When Co(acac)3 adsorbed on α-Al2O3(0001), hydroxylated to 15.3 bridging OH per nm² (associative (non-dissociative) adsorption at 0.73 nm⁻²) is calculated with HSE06-D3//r2SCAN+rVV10 (remark: not checked against measurements), the adsorption energy E_ads (negative = exothermic) is -1.10 eV.

When XeF2 on wurtzite-type ZnO(10-10) bearing 3.0 singly coordinated OH, 3.0 bridging OH and 3.0 molecular H2O per nm² (associative (non-dissociative) adsorption at 0.75 nm⁻²) is calculated with r2SCAN+rVV10 (remark: not checked against measurements; at best metastable, as a reacted form is lower in r2SCAN+rVV10), the adsorption energy E_ads (negative = exothermic) is -0.50 eV.

We ran RPA+rSE@PBEsol//r2SCAN+rVV10 on NH3 adsorbed on α-cristobalite SiO2(101) with 4.9 F per nm² (associative (non-dissociative) adsorption at 0.61 nm⁻²) (remark: not checked against measurements) and found that its adsorption energy E_ads (negative = exothermic) is -0.30 eV.

When c-C(CH2CH3)CH2CH2CHCHCH/Mo(111) is calculated with r2SCAN+rVV10//rev-vdW-DF2 (remark: the same calculation in rev-vdW-DF2 missed its lab check), the E_ads (negative if bound) is -2.91 eV and the formation energy w.r.t. CH4(g) + H2(g) is 5.73 eV.

We ran RPA+rSE@PBEsol//r2SCAN+rVV10 on HfCl4 adsorbed on bare bixbyite-structured Y2O3(111) (associative (non-dissociative) adsorption at 0.52 nm⁻²) (remark: not checked against measurements; at best metastable, as a reacted form is lower in r2SCAN+rVV10) and found that its adsorption energy E_ads (negative = exothermic) is -3.79 eV.

When HF(ads) on clean Ru(0001) (associative (non-dissociative) adsorption at 0.99 nm⁻²) is calculated with vdW-DF2 (remark: the same calculation in r2SCAN+rVV10 missed its lab check), the adsorption energy E_ads (negative = exothermic) is -0.17 eV.

We ran r2SCAN+rVV10 on H2O on fluorinated m-ZrO2(001) (7.5 bridging F/nm²) (associative (non-dissociative) adsorption at 0.93 nm⁻²) (remark: not checked against measurements) and found that its adsorption energy E_ads (negative = exothermic) is -1.25 eV.

We ran RPBE//rev-vdW-DF2 on Si2H6 adsorbed on Ni/Si-terminated NiSi(010) (axes b < a < c) (remark: the same calculation in rev-vdW-DF2 missed its lab check) and found that its E_ads (negative if bound) is -0.16 eV and its formation energy w.r.t. SiH4(g) + H2(g) is -0.04 eV.